First-principles data

PBEsol at r2SCAN's lattice run on rhombohedral perovskite lanthanum aluminate, N–vacancy defect pair (NO–VAl), q = +1, point group C1 finished: interatomic distance d_N–O from the defect N, averaged over 2 adjacent O atoms = 1.357 Å
HSE06 at r2SCAN's lattice run on cubic scandium oxide, Al–N defect pair (AlSc–NO), q = +4, point group C1 finished: interatomic distance d_N–O from the defect N, averaged over 2 adjacent O atoms = 1.313 Å, interatomic distance d_Al–O from the defect Al, averaged over 3 adjacent O atoms = 1.742 Å